Calculated properties

* Ru in P63/mmc, adsorbed atomic P on the (0001) surface, unreconstructed, with the B step (close-packed, with a triangular microfacet), on the vicinal (01-19) surface with terraces 10.5 Å wide on average, between A and B steps in turn, one P per 8.1 Å of step, with P in the terrace's middle, in an hcp hollow, bonded to 3 Ru of the terrace: GGA-PBEsol perpendicular distance d$_⊥$ above the bulk-terminated terrace 1.57 Å, nearest P–Ru separation 2.28 Å
* beta-silicon nitride in P6$_3$/m, Ti–C defect pair (Ti$_{\mathrm{Si}}$–C$_{\mathrm{Si}}$), net spin 0 μB at charge -2 and 1 μB at charge -3, in a metastable form at charge -2: HSE (remark: it has rearranged away from the named sites; such values missed their lab check) emission linewidth at 0 K for hole capture by the -3 charge state 0.55 eV
* amorphous ternary oxide containing indium and zinc in a mole ratio of 1 to 2, O atom (bonded to 1 In and 4 Zn at 1.96 to 2.46 Å), defect-free, quenched sample 3: r2SCAN with semicore states (remark: such values missed their lab check; a learned potential made the glass) ¹⁷O C_Q 1.30 MHz
* amorphous La2O3, reaction La-O + NH3 → La-NH2 + H-O of one molecule with one La-O bond, at one 2.46 Å bond picked as typical, with the attacked La bonded to 7 O, and the leaving O to 4 La at angles of 104°, 106° and 135° to the bond: r2SCAN on r2SCAN+rVV10 geometries (remark: not checked against measurements; a learned potential made the glass; other bonds change too; the search is unsure in glasses with a metal; includes a lasting rearrangement of the glass) insertion energy of the intact molecule from the gas phase to a site beside the bond in the empty glass -0.15 eV
* gas-phase ion-pair formation e⁻ + SeMe(NHtBu) → Se(NHtBu)⁺ + CH3⁻ + e⁻: B2GP-PLYP-D3(BJ)//ωB97X-D3(BJ) (remark: not checked against measurements) minimum energy thermochemically required for the reaction at 0 K 9.88 eV
* adsorbed CH$_2$CCH on Ir(100): rev-vdW-DF2 closest C(ads)–Ir(surf) contact 2.06 Å, d$_{max}$(C-H) within the adsorbate 1.10 Å, longest C-C bond length in the adsorbate 1.45 Å
* amorphous SiO$_2$ with 1.4 × 10¹⁴ free OH groups/cm², etch step (*O)3Si(OH) + H2O(g) + H2O(g) → (*O)2Si(OH)2 + *OH + H2O(g) (H2O breaking the Si-O back bond, with a second H2O as the proton's relay), at the Si that starts bonded to O at 1.62, O at 1.64, O at 1.64 and O at 1.66 Å, whose 1.66 Å bond breaks, 1.45 nm² cell: rev-vdW-DF2//r2SCAN+rVV10 (remark: r2SCAN+rVV10 missed its lab check on barriers; a higher saddle may lie on the way; one patch of a glass that a learned potential made; one site of one small amorphous model; the barrier may be largely the molecule's release from another site; the surface is metastable, as it has a lower form) activation barrier relative to the adsorbed reactants 1.49 eV, E(TS) − E(separated reactants) -0.30 eV, ΔE‡_rev (adsorbed products → TS) 1.81 eV
* amorphous ternary oxide containing gallium and zinc in a mole ratio of 2 to 1, O atom (bonded to 2 Ga and 1 Zn at 1.84 to 1.97 Å), defect-free, quenched sample 5: LAK on r2SCAN geometries (remark: such values missed their lab check; a learned potential made the glass) ¹⁷O C_Q 5.07 MHz
* antiparallel bilayer of H-WTe2 on PtS2 with its upper layer shifted 7/12 of the cell's long diagonal from AbC CbC stacking, sites lettered from the bottom, anions in capitals, strained to a common lattice, AbC AcA is at 1/3: r2SCAN+rVV10 (remark: not checked against measurements) energy relative to AbC AcA stacking 27.15 meV per unit cell, vdW gap d$_{vdW}$ (atomic plane to atomic plane) 3.339 Å, electrostatic potential of the top vacuum region relative to the bottom one 243.0 mV
* o-hafnium oxide in Pca2$_1$, H–Y defect pair (H$_{\mathrm{i}}$–Y$_{\mathrm{Hf}}$), charge +1, spin 1/2, about C1 symmetry, nucleus: O with 3 Hf at 2.08 to 2.18 Å and 1 Y at 3.06 Å, 2.72 Å from the atom with the most spin: HSE (remark: the electron may be partly the host's own) PAW-sphere p spin population of the atom 0.043 electrons
* F-43m phase of BP with Si-for-P substitution at 3.12% of the P positions (doping level 1.3×10²¹ cm⁻³), periodic array of neutral dopants, at the undoped r2SCAN lattice, no spin-orbit coupling: HSE06 on r2SCAN geometries (remark: not checked against measurements) band velocity renormalization v/v$_{undoped}$ at the Fermi surface (corrected for Brillouin-zone folding) 0.98, unfolded spectral weight at the Fermi wave vector k$_F$ 90 %, Si contribution to the band at the Fermi level 4.5 %, contribution of the replaced host atom to the band at the Fermi surface before doping 1.8 %
* wurtzite AlN in P63mc, Fe on Al's site, net spin 5 μB at charge 0 and 4 μB at charge -1: HISS (remark: this method missed its lab check) transition level ε(0/-) measured from the VBM 3.51 eV, transition level ε(0/-) measured down from the CBM 3.11 eV [experimental value: AlN (P63mc): defect level above the valence band 3 eV (for Fe, acceptor, (-/0), Al site, photoluminescence excitation spectroscopy), defect level above the valence band 3 eV (polycrystal, for Fe, acceptor, (-/0) transition, photoluminescence excitation spectroscopy)]
* otherwise H-passivated Si(001)-(2×1) surface, band of the antisymmetric Si-H stretch of SiH3 bonded to Si (2 modes per cell) at the reacting site after the step SiH3Cl(g) → SiH3* + Cl* (at the two atoms of one dimer (bare Si and bare Si)), 2.4 nm² cell: rev-vdW-DF2 (remark: not checked against measurements; the product may have lower forms) absolute IR intensity A per cell (E-field perpendicular to the surface) 9.5 km/mol
* amorphous In-Ga-Zn oxide (In:Ga:Zn = 1:4:1), O atom (of a hydroxyl; neighbours Ga at 1.93 Å (which has 4 O), In at 2.21 Å (5 O); H at 0.974 Å; 0.97 Å from the defect) at interstitial H (charge +1; as a hydroxyl; nearest metals Ga at 2.4 Å, Ga at 2.6 Å, In at 2.6 Å, Zn at 2.8 Å and In at 3.3 Å), 1 eV broadening, energy scale calibrated to ZnO's measured peak: r2SCAN with half a core hole (remark: not checked against measurements; a learned potential made the glass; includes a lasting rearrangement of the glass) σ$_{peak}$ (O K-edge absorption, 1st of 3 peaks) 0.87 Mb, maximum cross-section σ$_{max}$ of O K-edge absorption peak 2 of 3 1.28 Mb, O K-edge XANES peak cross-section (peak 3 of 3) 0.57 Mb
* wurtzite GaN in P63mc, interstitial Al, charge +1, no free-carrier scattering, 1e20 defects/cm³, averaged over directions: r2SCAN + T-matrix and Boltzmann transport (remark: this method missed its lab check on dopants that give free carriers; the defect's scattering is probably a little low) k$_L$ (T = 300 K, boundary scattering length 20 nm) 14.6 W m-1 K-1, k$_L$ (T = 300 K, boundary scattering length 100 nm) 29.5 W m-1 K-1, k$_L$ (T = 300 K, boundary scattering length 1000 nm) 49.7 W m-1 K-1
* amorphous indium gallium zinc oxide with an atomic ratio of In:Ga:Zn = 10:1:1, O atom (bonded to 3 In; to 3 In and 1 Zn without the defect; 2.15 Å from the defect) at an O vacancy with one H 3.6 Å away (charge -1; as H on metal; the missing O was bonded to 3 In and 1 Zn; the metals nearest to the vacant site are In at 1.7 Å, In at 2.0 Å, In at 2.3 Å, In at 3.5 Å and In at 3.9 Å): r²SCAN (remark: such values missed their lab check; a learned potential made the glass; it may ionize in a larger cell; metals trap two of the electrons, and in HSE06 such forms are almost never as stable as charge +1) ¹⁷O C_Q 4.83 MHz, quadrupolar asymmetry 0.52
* 4H-silicon carbide, vacancy–S defect pair (V$_{\mathrm{C}}$–S$_{\mathrm{C}}$), 4H polytype, charge +1, spin 1/2, on the hexagonal site of C and the quasi-cubic site of C, about Cs symmetry: HSE integrated spin density summed over all C sites 0.35 electrons, integrated spin density summed over all S sites 0.00 electrons, integrated spin density summed over all Si sites 0.65 electrons
* purple plague in Fm-3m, freestanding (110) thin film (t = 1.7 nm), 8 atomic layers: r²SCAN relaxed interlayer distance between layers 1 and 2 from the top 2.103 Å, relaxed interlayer distance between layers 2 and 3 from the top 2.122 Å, relaxed interlayer distance between layers 3 and 4 from the top 2.117 Å
* SiH3N(CH3)2 adsorbed on Si-terminated NiSi2(111) precovered with 3.5 N(CH3)2 per nm², 1.15 nm² cell: r2SCAN+rVV10//rev-vdW-DF2 (remark: the same calculation in rev-vdW-DF2 missed its lab check on clean surfaces) ΔE$_{ads}$ (negative for stable adsorption) -0.49 eV
* (0 1 0) phosphorus surface in Cmce, black-phosphorus-type structure, axes a < c < b, 16.0 Å slab, relaxed in the 1×1 cell, cut between atomic planes 3.22 Å apart: r2SCAN+rVV10 (remark: on a k-mesh that may miss the band edges) calculated slab band gap including surface states 0.33 eV
* solid Lu(C2H12B2N)3(thf) (C2H12B2N has SMILES [BH3-][N+]([BH3-])(C)C), molecular crystal, space group P21/c, 4 formula units per primitive cell: rev-vdW-DF2 (remark: this method missed its lab check on differences between like compounds) Δ_subE_ZPE -1.7 kJ/mol
* rutile titanium dioxide in P4$_2$/mnm, Cu-for-Ti substitution (Cu$_{\mathrm{Ti}}$), net spin 2 μB at charge -1 and 1 μB at charge -2: HISS + one-dimensional multiphonon theory with HSE06 coupling (remark: depends on the cell's size; the host also self-traps holes; other routes probably dominate; such values missed their lab check badly, and real capture can be far faster) σ$_p$(T = 300 K) for direct multiphonon capture of a hole at a defect of charge -2 6.4e-18 cm²
* Au1 Sn1 in P6$_3$/mmc, NiAs-type structure, in tension along [0001], other stresses relaxed: r²SCAN strain energy at 10% tensile strain 41.5 meV atom⁻¹
* Cl loss from WCl$_6$* to give WCl$_5$* and Cl* on the Si-terminated (112) facet of tetragonal-phase WSi$_2$ already carrying 4.8 I adatoms per nm², 1.24 nm² cell: harmonic transition-state theory on rev-vdW-DF2 (remark: this method missed its lab check on clean surfaces' barriers; the layer rearranges into a higher form than its reference, and a lower one may exist; the saddle has no imaginary mode on a rigid slab; may be too fast, as any rise to the separated fragments isn't counted) log₁₀ of the forward rate constant k$_f$ (s⁻¹) at 200 °C 9.5, log₁₀ of the forward rate constant k$_f$ (s⁻¹) at 300 °C 10.1, log₁₀ of the forward rate constant k$_f$ (s⁻¹) at 400 °C 10.5
* corundum (alumina), C-for-Al substitution (C$_{\mathrm{Al}}$), net spin 0 μB at charge +1 and 1 μB at charge 0: HISS (remark: such barriers missed their lab check, and real ones can be far lower) electron capture barrier E$_b$ (classical, CCD, initial charge state q = +1) 1.28 eV, non-radiative electron-capture barrier by Marcus theory, starting from charge state +1 0.46 eV, classical thermal barrier for hole capture from the 1D configuration-coordinate model, starting charge state 0 1.33 eV, Marcus barrier height for hole trapping at the defect with charge 0 1.22 eV
* Al(C2H5)3 adsorbed on Al-terminated γ-TiAl(110) precovered with 3.7 N(CH3)2 per nm², 1.37 nm² cell: rev-vdW-DF2 (remark: this method missed its lab check on clean surfaces; it may split as it lands) ΔE$_{ads}$ (negative for stable adsorption) -0.63 eV
* rutile tin dioxide, Zn–N defect pair (Zn$_{\mathrm{Sn}}$–N$_{\mathrm{O}}$), charge 0, spin 1/2, about C1 symmetry, nucleus: Sn with 5 O at 2.02 to 2.11 Å and 1 N at 2.16 Å, 2.16 Å from the atom with the most spin: PBEsol on HSE06 geometries ∫(ρ↑ − ρ↓) dV over the atom's Voronoi cell -0.003 electrons
* Al$_3$O$_3$N in non-crystalline form, reaction Al-O + NH3 → Al-NH2 + H-O of one molecule with one Al-O bond, at one 1.98 Å bond picked for a low transition state, with the attacked Al bonded to 4 O and 1 N, and the leaving O to 3 Al at angles of 89° and 138° to the bond: rev-vdW-DF2 on r2SCAN+rVV10 geometries (remark: the same calculation in r2SCAN+rVV10 missed its lab check on reaction energies; a learned potential made the glass; other bonds change too; the search is unsure in glasses with a metal; the attacked bond doesn't fully break) energy of the product minus that of the free molecule plus the empty glass 0.77 eV
* alpha-quartz germanium dioxide in P3$_1$21, N–N defect pair (N$_{\mathrm{O}}$–N$_{\mathrm{O}}$), charge +1, spin 1/2, about C1 symmetry, nucleus: Ge with 3 O at 1.72 to 1.75 Å and 1 N at 1.96 Å, 3.04 Å from the atom with the most spin: HSE (remark: the isotropic part lacks core polarization) isotropic ⁷³Ge hyperfine constant 3.33 MHz, ⁷³Ge axial hyperfine parameter b (defined by A∥ = a + 2b) -0.66 MHz
* amorphous ternary oxide containing gallium and zinc in a mole ratio of 1 to 1, Ga atom (neighbours O at 1.89, 1.96, 2.10, 2.17 and 2.27 Å; H at 1.63 Å; nearest metal Ga at 2.97 Å; 1.63 Å from the defect) at interstitial H (charge -1; as H on metal; nearest metals Ga at 1.6 Å, Zn at 2.2 Å, Ga at 2.5 Å, Zn at 2.9 Å and Zn at 3.0 Å): r²SCAN (remark: such values missed their lab check; a learned potential made the glass; usually not the lowest form at this charge; the sign means little, as η is near 1) nuclear quadrupole coupling constant C_Q of ⁷¹Ga 33.5 MHz, quadrupolar asymmetry 0.96
* cation-codoped polar orthorhombic HfO$_2$ containing Sc (9.38% of cation sites) and V (9.38% of cation sites), stress-free, one quasi-random Hf26Sc3V3O64 cell, uniform polarization reversal through the tetragonal structure: r2SCAN+rVV10 (remark: the tetragonal structure is distorted) average relative displacement of anions and cations on polarization reversal 0.476 Å, anion effective charge Z$_{eff}$ averaged over its displacement -1.96 e
* amorphous ternary oxide containing indium and gallium in a mole ratio of 2 to 1, Ga atom (bonded to 5 O; 3.27 Å from the defect) at interstitial H (charge -1; as a hydroxyl; nearest metals Ga at 2.3 Å, Ga at 2.4 Å, In at 2.6 Å, In at 2.8 Å and Ga at 3.0 Å): r²SCAN (remark: not checked against measurements; a learned potential made the glass; it may ionize in a larger cell; metals trap two of the electrons, and in HSE06 such forms are almost never as stable as charge +1; includes a lasting rearrangement of the glass; without the cell's charged background, about 0.2 eV higher per unit of positive charge; with the core hole its sign may differ) initial-state Ga 1s core-level shift (CLS) from the mean Ga binding energy in the defect-free film -0.42 eV, ΔE$_B$(Ga 1s, initial state) with respect to the same site in the defect-free cell -0.24 eV